Computed values

- gaseous RuF5, name: ruthenium pentafluoride: binary-encounter-Bethe (BEB) theory on G0W0 levels//ωB97X-D3(BJ) (remark: not checked against measurements) electron-impact ionisation rate coefficient for Maxwellian electrons at kT = 2 eV 2.8e-17 m³/s, electron-impact ionisation rate coefficient for Maxwellian electrons at kT = 3 eV 4.7e-16 m³/s, electron-impact ionisation rate coefficient for Maxwellian electrons at kT = 5 eV 5.4e-15 m³/s, electron-impact ionisation rate coefficient for Maxwellian electrons at kT = 10 eV 4.3e-14 m³/s
- gaseous TiMe4, name: tetramethyltitanium: binary-encounter-Bethe (BEB) theory on G0W0 levels//ωB97X-D3(BJ) (remark: not checked against measurements) electron-impact ionisation rate coefficient for Maxwellian electrons at kT = 2 eV 5.3e-16 m³/s, electron-impact ionisation rate coefficient for Maxwellian electrons at kT = 3 eV 4.2e-15 m³/s, electron-impact ionisation rate coefficient for Maxwellian electrons at kT = 5 eV 2.6e-14 m³/s, electron-impact ionisation rate coefficient for Maxwellian electrons at kT = 10 eV 1.3e-13 m³/s
- gaseous WH2Cl3, name: trichlorodihydridotungsten: binary-encounter-Bethe (BEB) theory on G0W0 levels//ωB97X-D3(BJ) (remark: not checked against measurements; a structure keeps a stray imaginary mode) electron-impact ionisation rate coefficient for Maxwellian electrons at kT = 2 eV 4e-16 m³/s, electron-impact ionisation rate coefficient for Maxwellian electrons at kT = 3 eV 3.4e-15 m³/s, electron-impact ionisation rate coefficient for Maxwellian electrons at kT = 5 eV 2.3e-14 m³/s, electron-impact ionisation rate coefficient for Maxwellian electrons at kT = 10 eV 1.2e-13 m³/s
- gaseous TaCl4Br, name: bromotetrachlorotantalum: binary-encounter-Bethe (BEB) theory on G0W0 levels//ωB97X-D3(BJ) (remark: not checked against measurements) electron-impact ionisation rate coefficient for Maxwellian electrons at kT = 2 eV 4.1e-16 m³/s, electron-impact ionisation rate coefficient for Maxwellian electrons at kT = 3 eV 4.1e-15 m³/s, electron-impact ionisation rate coefficient for Maxwellian electrons at kT = 5 eV 3e-14 m³/s, electron-impact ionisation rate coefficient for Maxwellian electrons at kT = 10 eV 1.6e-13 m³/s
- gaseous AlCl2(OSiH3), name: dichloro(siloxo)aluminium: binary-encounter-Bethe (BEB) theory on G0W0 levels//ωB97X-D3(BJ) (remark: not checked against measurements) electron-impact ionisation rate coefficient for Maxwellian electrons at kT = 2 eV 2e-16 m³/s, electron-impact ionisation rate coefficient for Maxwellian electrons at kT = 3 eV 2.2e-15 m³/s, electron-impact ionisation rate coefficient for Maxwellian electrons at kT = 5 eV 1.7e-14 m³/s, electron-impact ionisation rate coefficient for Maxwellian electrons at kT = 10 eV 9.9e-14 m³/s
- gaseous Hf(NH2)(NMe2)2, name: amidobis(dimethylamido)hafnium: binary-encounter-Bethe (BEB) theory on G0W0 levels//ωB97X-D3(BJ) (remark: not checked against measurements) electron-impact ionisation rate coefficient for Maxwellian electrons at kT = 2 eV 2.6e-15 m³/s, electron-impact ionisation rate coefficient for Maxwellian electrons at kT = 3 eV 1.2e-14 m³/s, electron-impact ionisation rate coefficient for Maxwellian electrons at kT = 5 eV 5.2e-14 m³/s, electron-impact ionisation rate coefficient for Maxwellian electrons at kT = 10 eV 2.1e-13 m³/s
- gaseous HfCl3(acac), name: (acetylacetonato)trichlorohafnium: binary-encounter-Bethe (BEB) theory on G0W0 levels//ωB97X-D3(BJ) (remark: not checked against measurements) electron-impact ionisation rate coefficient for Maxwellian electrons at kT = 2 eV 5.8e-16 m³/s, electron-impact ionisation rate coefficient for Maxwellian electrons at kT = 3 eV 5.3e-15 m³/s, electron-impact ionisation rate coefficient for Maxwellian electrons at kT = 5 eV 3.7e-14 m³/s, electron-impact ionisation rate coefficient for Maxwellian electrons at kT = 10 eV 2e-13 m³/s
- gaseous AuCl3, name: gold trichloride: binary-encounter-Bethe (BEB) theory on Hartree-Fock orbitals with an ωB97M-V threshold (remark: not checked against measurements) electron-impact ionisation rate coefficient for Maxwellian electrons at kT = 2 eV 1.8e-16 m³/s, electron-impact ionisation rate coefficient for Maxwellian electrons at kT = 3 eV 1.9e-15 m³/s
- gaseous TeF6, name: tellurium hexafluoride: binary-encounter-Bethe (BEB) theory on G0W0 levels//ωB97X-D3(BJ) (remark: not checked against measurements) electron-impact ionisation rate coefficient for Maxwellian electrons at kT = 2 eV 1.2e-17 m³/s, electron-impact ionisation rate coefficient for Maxwellian electrons at kT = 3 eV 2.7e-16 m³/s, electron-impact ionisation rate coefficient for Maxwellian electrons at kT = 5 eV 3.8e-15 m³/s, electron-impact ionisation rate coefficient for Maxwellian electrons at kT = 10 eV 3.6e-14 m³/s
- gaseous OsOCl2, name: dichlorooxoosmium: binary-encounter-Bethe (BEB) theory on G0W0 levels//ωB97X-D3(BJ) (remark: not checked against measurements) electron-impact ionisation rate coefficient for Maxwellian electrons at kT = 2 eV 3.7e-16 m³/s, electron-impact ionisation rate coefficient for Maxwellian electrons at kT = 3 eV 2.9e-15 m³/s, electron-impact ionisation rate coefficient for Maxwellian electrons at kT = 5 eV 1.9e-14 m³/s, electron-impact ionisation rate coefficient for Maxwellian electrons at kT = 10 eV 9.7e-14 m³/s
- gaseous NC4H8, name: the neutral radical of the pyrrolidino ligand: binary-encounter-Bethe (BEB) theory on G0W0 levels//ωB97X-D3(BJ) (remark: not checked against measurements) electron-impact ionisation rate coefficient for Maxwellian electrons at kT = 2 eV 2.5e-16 m³/s, electron-impact ionisation rate coefficient for Maxwellian electrons at kT = 3 eV 2.2e-15 m³/s, electron-impact ionisation rate coefficient for Maxwellian electrons at kT = 5 eV 1.6e-14 m³/s, electron-impact ionisation rate coefficient for Maxwellian electrons at kT = 10 eV 8.5e-14 m³/s
- gaseous VH(NHMe)3, name: hydridotris(methylamido)vanadium: binary-encounter-Bethe (BEB) theory on Hartree-Fock orbitals with an ωB97M-V threshold (remark: not checked against measurements; its ionization threshold is unsure) electron-impact ionisation rate coefficient for Maxwellian electrons at kT = 2 eV 5.7e-16 m³/s, electron-impact ionisation rate coefficient for Maxwellian electrons at kT = 3 eV 4.1e-15 m³/s, electron-impact ionisation rate coefficient for Maxwellian electrons at kT = 5 eV 2.5e-14 m³/s, electron-impact ionisation rate coefficient for Maxwellian electrons at kT = 10 eV 1.3e-13 m³/s
- gaseous GaMeBr2, name: dibromo(methyl)gallium: binary-encounter-Bethe (BEB) theory on G0W0 levels//ωB97X-D3(BJ) (remark: not checked against measurements) electron-impact ionisation rate coefficient for Maxwellian electrons at kT = 2 eV 4.2e-16 m³/s, electron-impact ionisation rate coefficient for Maxwellian electrons at kT = 3 eV 3.5e-15 m³/s, electron-impact ionisation rate coefficient for Maxwellian electrons at kT = 5 eV 2.3e-14 m³/s, electron-impact ionisation rate coefficient for Maxwellian electrons at kT = 10 eV 1.1e-13 m³/s
- gaseous GeClBr, name: bromochlorogermylene: binary-encounter-Bethe (BEB) theory on G0W0 levels//ωB97X-D3(BJ) (remark: not checked against measurements) electron-impact ionisation rate coefficient for Maxwellian electrons at kT = 2 eV 3.7e-16 m³/s, electron-impact ionisation rate coefficient for Maxwellian electrons at kT = 3 eV 3.1e-15 m³/s, electron-impact ionisation rate coefficient for Maxwellian electrons at kT = 5 eV 2e-14 m³/s, electron-impact ionisation rate coefficient for Maxwellian electrons at kT = 10 eV 9.4e-14 m³/s
- gaseous VO(OiPr)3, name: triisopropoxooxovanadium: binary-encounter-Bethe (BEB) theory on G0W0 levels//ωB97X-D3(BJ) (remark: not checked against measurements) electron-impact ionisation rate coefficient for Maxwellian electrons at kT = 2 eV 5.8e-16 m³/s, electron-impact ionisation rate coefficient for Maxwellian electrons at kT = 3 eV 5.5e-15 m³/s, electron-impact ionisation rate coefficient for Maxwellian electrons at kT = 5 eV 4.1e-14 m³/s, electron-impact ionisation rate coefficient for Maxwellian electrons at kT = 10 eV 2.3e-13 m³/s
- gaseous pyrazine: binary-encounter-Bethe (BEB) theory on G0W0 levels//ωB97X-D3(BJ) (remark: not checked against measurements) electron-impact ionisation rate coefficient for Maxwellian electrons at kT = 2 eV 2.8e-16 m³/s, electron-impact ionisation rate coefficient for Maxwellian electrons at kT = 3 eV 2.3e-15 m³/s, electron-impact ionisation rate coefficient for Maxwellian electrons at kT = 5 eV 1.5e-14 m³/s, electron-impact ionisation rate coefficient for Maxwellian electrons at kT = 10 eV 8.1e-14 m³/s
- gaseous CoCl2(OMe2), name: dichloro(dimethyl ether)cobalt: binary-encounter-Bethe (BEB) theory on Hartree-Fock orbitals with an ωB97M-V threshold (remark: not checked against measurements; Hartree-Fock's electronic state differs from DFT's, so it's rougher) electron-impact ionisation rate coefficient for Maxwellian electrons at kT = 2 eV 2.8e-16 m³/s
- gaseous BrF4, name: bromine tetrafluoride: binary-encounter-Bethe (BEB) theory on G0W0 levels//ωB97X-D3(BJ) (remark: not checked against measurements) electron-impact ionisation rate coefficient for Maxwellian electrons at kT = 2 eV 2.7e-17 m³/s, electron-impact ionisation rate coefficient for Maxwellian electrons at kT = 3 eV 4.2e-16 m³/s, electron-impact ionisation rate coefficient for Maxwellian electrons at kT = 5 eV 4.6e-15 m³/s, electron-impact ionisation rate coefficient for Maxwellian electrons at kT = 10 eV 3.6e-14 m³/s
- gaseous MgMe(NH2), name: amido(methyl)magnesium: binary-encounter-Bethe (BEB) theory on G0W0 levels//ωB97X-D3(BJ) (remark: not checked against measurements) electron-impact ionisation rate coefficient for Maxwellian electrons at kT = 2 eV 4.6e-16 m³/s, electron-impact ionisation rate coefficient for Maxwellian electrons at kT = 3 eV 3.1e-15 m³/s, electron-impact ionisation rate coefficient for Maxwellian electrons at kT = 5 eV 1.7e-14 m³/s, electron-impact ionisation rate coefficient for Maxwellian electrons at kT = 10 eV 7.8e-14 m³/s
- gaseous BH, name: boron monohydride: binary-encounter-Bethe (BEB) theory on G0W0 levels//ωB97X-D3(BJ) (remark: not checked against measurements) electron-impact ionisation rate coefficient for Maxwellian electrons at kT = 2 eV 1.7e-16 m³/s, electron-impact ionisation rate coefficient for Maxwellian electrons at kT = 3 eV 1.1e-15 m³/s, electron-impact ionisation rate coefficient for Maxwellian electrons at kT = 5 eV 6e-15 m³/s, electron-impact ionisation rate coefficient for Maxwellian electrons at kT = 10 eV 2.6e-14 m³/s
- gaseous ZrCl3(NH2), name: amidotrichlorozirconium: binary-encounter-Bethe (BEB) theory on G0W0 levels//ωB97X-D3(BJ) (remark: not checked against measurements) electron-impact ionisation rate coefficient for Maxwellian electrons at kT = 2 eV 3.2e-16 m³/s, electron-impact ionisation rate coefficient for Maxwellian electrons at kT = 3 eV 3.1e-15 m³/s, electron-impact ionisation rate coefficient for Maxwellian electrons at kT = 5 eV 2.3e-14 m³/s, electron-impact ionisation rate coefficient for Maxwellian electrons at kT = 10 eV 1.2e-13 m³/s
- gaseous 4-ClC6H4NH2, name: 4-chloroaniline: binary-encounter-Bethe (BEB) theory on G0W0 levels//ωB97X-D3(BJ) (remark: not checked against measurements) electron-impact ionisation rate coefficient for Maxwellian electrons at kT = 2 eV 7.8e-16 m³/s, electron-impact ionisation rate coefficient for Maxwellian electrons at kT = 3 eV 5.2e-15 m³/s, electron-impact ionisation rate coefficient for Maxwellian electrons at kT = 5 eV 3e-14 m³/s, electron-impact ionisation rate coefficient for Maxwellian electrons at kT = 10 eV 1.4e-13 m³/s
- gaseous ZnMe2(PH3), name: dimethyl(phosphine)zinc: binary-encounter-Bethe (BEB) theory on G0W0 levels//ωB97X-D3(BJ) (remark: not checked against measurements) electron-impact ionisation rate coefficient for Maxwellian electrons at kT = 2 eV 4.4e-16 m³/s, electron-impact ionisation rate coefficient for Maxwellian electrons at kT = 3 eV 3.4e-15 m³/s, electron-impact ionisation rate coefficient for Maxwellian electrons at kT = 5 eV 2.1e-14 m³/s, electron-impact ionisation rate coefficient for Maxwellian electrons at kT = 10 eV 1.1e-13 m³/s
- gaseous BMe2(CH2SiMe3), name: dimethyl(trimethylsilylmethyl)borane: binary-encounter-Bethe (BEB) theory on Hartree-Fock orbitals with an ωB97M-V threshold (remark: not checked against measurements) electron-impact ionisation rate coefficient for Maxwellian electrons at kT = 2 eV 3.5e-16 m³/s, electron-impact ionisation rate coefficient for Maxwellian electrons at kT = 3 eV 3.4e-15 m³/s, electron-impact ionisation rate coefficient for Maxwellian electrons at kT = 5 eV 2.5e-14 m³/s, electron-impact ionisation rate coefficient for Maxwellian electrons at kT = 10 eV 1.5e-13 m³/s
- gaseous NiCl2(NCMe), name: (acetonitrile)dichloronickel: binary-encounter-Bethe (BEB) theory on G0W0 levels//ωB97X-D3(BJ) (remark: not checked against measurements) electron-impact ionisation rate coefficient for Maxwellian electrons at kT = 2 eV 3.7e-16 m³/s, electron-impact ionisation rate coefficient for Maxwellian electrons at kT = 3 eV 3.2e-15 m³/s, electron-impact ionisation rate coefficient for Maxwellian electrons at kT = 5 eV 2.1e-14 m³/s, electron-impact ionisation rate coefficient for Maxwellian electrons at kT = 10 eV 1.1e-13 m³/s